Compound, Space group, Case, Functional, Remark, Result
N2 on the hfac-covered Ir(111) surface (1.9 hfac nm⁻²), -, "1.61 nm² cell, hfac: hexafluoroacetylacetonate", r2SCAN+rVV10//rev-vdW-DF2, the same calculation in rev-vdW-DF2 missed its lab check on clean surfaces; the clean surface's cell may differ in width, change in adsorption energy from the clean surface (positive if weaker) 0.15 eV
amorphous In3GaZn2O8 with an amorphous Al2O3 overlayer, -, In atom (bonded to 4 O at 2.08 to 2.16 Å and 1 N at 2.19 Å; bonded to the added N; 6.4 Å into the amorphous In3GaZn2O8 from the interface) at an O vacancy with added N (charge +1; 7.0 Å into the amorphous In3GaZn2O8 from the interface) in a stack, HSE06 ΔSCF, atoms' shifts narrowly missed their lab check; one small model of the interface; includes a wider rearrangement of the stack, core-level In 3d binding-energy shift (relative to the mean line inside the amorphous In3GaZn2O8 without the defect) 0.06 eV
α-quartz germanium dioxide, "P3_121, #152", "antimony interstitial, in the lowest form on its migration path", DFT-PBEsol, a rival form or path lies close; not checked against measurements, "lowest principal value of the elastic dipole (positive if it expands the crystal) (charge +3, Fermi level at the valence band top) 0.5 eV; middle principal value of the elastic dipole (positive if it expands the crystal) (charge +3, Fermi level at the valence band top) 4.1 eV; highest principal value of the elastic dipole (positive if it expands the crystal) (charge +3, Fermi level at the valence band top) 11.0 eV"
"O/Mo(110) (2×1), θ = 0.5 ML, threefold-hollow adsorption", -, "one impact of a neutral 25 eV Kr atom, incident along the normal, on a line that passes 0.97 Å from Mo 0.1 Å below the top and 1.70 Å from Mo at the top, slab at 0 K, depths below the host's highest atom, negative above it", r2SCAN molecular dynamics, "one trajectory, not a mean", gain in potential energy (at 255.9 fs) 8.18 eV; gain in potential energy (at 339.9 fs) 9.34 eV
"HCO* on Al/Cu-terminated η2-CuAl(001), Miller indices in the b < c < a setting", -, -, RPBE//rev-vdW-DF2, the same calculation in rev-vdW-DF2 missed its lab check, "formation energy (against CH4(g), H2O(g) and H2(g)) 1.59 eV"
triclinic Ge4Se3S, "P-1, #2", "titanium interstitial, an ordered alloy, with chemical potentials relative to the elements of 0 eV for Ti", r2SCAN+rVV10 with HSE06 band edges, a lower state may be missing; not checked against measurements, formation energy with Fermi level at valence band top (charge +4) -1.70 eV; formation energy with Fermi level at valence band top (charge +3) -1.65 eV; formation energy with Fermi level at valence band top (charge +2) -1.19 eV; formation energy with Fermi level at valence band top (charge +1) -0.27 eV; formation energy with Fermi level at valence band top (charge 0) 0.56 eV; formation energy with Fermi level at valence band top (charge -1) 1.66 eV
gaseous GaCl2I, -, name: dichloroiodogallium, G0W0@ωB97X-D3(BJ)//ωB97X-D3(BJ), not checked against measurements, "binding energy of occupied level 8 (counted from the highest, with levels of like energy grouped) 21.7 eV; binding energy of occupied level 9 (counted from the highest, with levels of like energy grouped) 24.9 eV; binding energy of occupied level 10 (counted from the highest, with levels of like energy grouped) 25.5 eV; binding energy of occupied level 11 (counted from the highest, with levels of like energy grouped) 28.2 eV; binding energy of occupied level 12 (counted from the highest, with levels of like energy grouped) 28.3 eV"
MgZnO2 (Pmc21) with Ge on 12.5% of the Mg sites (2.6×10²¹ cm⁻³), -, "ordered alloy, periodic array of neutral dopants, at the undoped r2SCAN lattice, no spin-orbit coupling", LAK on r2SCAN geometries, not checked against measurements; the host is distorted throughout the cell, "band velocity relative to the undoped band's (corrected for the array's band folding, conduction band, at the level that one electron per dopant would reach) 0.78; spectral weight kept by the unfolded band (conduction band, at the level that one electron per dopant would reach) 78 %; share of the band on Ge (conduction band, at the level that one electron per dopant would reach) 7.7 %; share of the band on the replaced atom before doping (conduction band, at the level that one electron per dopant would reach) 1.1 %"
reaction Hf(cyclo[CCHCHCHCH])(N(CH3)2)3* → Hf(N(CH3)2)3* + cyclo[CCHCHCHCH]* on Si-terminated HfSi(210) (axes b < c < a), -, -, harmonic transition-state theory on optB88-vdW//rev-vdW-DF2, "the same calculation in rev-vdW-DF2 missed its lab check on barriers; an adsorbate's ring lies on the surface, and has nearly left its metal", log10 of the forward rate constant in s⁻¹ (200 °C) 2.2; log10 of the forward rate constant in s⁻¹ (300 °C) 3.9; log10 of the forward rate constant in s⁻¹ (400 °C) 5.1
bilayer of GaSe-type In2SSe (S-In-In-Se from the bottom) on InSe in AbbA CbbC stacking, -, "sites lettered from the bottom, anions in capitals, strained to a common lattice", optB86b-vdW, not checked against measurements; sensitive to the choice of valence shells, energy relative to AbbA BaaB stacking -6.88 meV per unit cell; interlayer spacing between the facing atomic planes 2.904 Å
orthorhombic HfO2 (hafnium oxide), "Pca2_1, #29", "nitrogen atom occupying an oxygen lattice site, on the O site with 3 Hf neighbours at a mean 2.10 Å, net spin 0 μB at charge +3 and 1 μB at charge +2", HISS, "it has rearranged away from the named sites; a lower electronic state was found; the carrier changes its orbital on the way; one vibration describes it poorly; from an extrapolated curve; such barriers missed their lab check, and real ones can be far lower", classical capture barrier from the configuration-coordinate curves (electron capture at charge +3) 0.00 eV
substitutional Pd replacing one Si atom at a depth of 2.7 Å beneath the Si-terminated hexagonal MoSi2(10-11) surface, -, -, RPBE on rescaled rev-vdW-DF2 geometries, the same calculation in rev-vdW-DF2 missed its lab check on pure metals, "substitution energy (Pd taken from solid Pd, Si returned to solid Si) 1.05 eV; segregation energy (from the like site 4.5 Å deep, negative if this site is favored) -0.34 eV"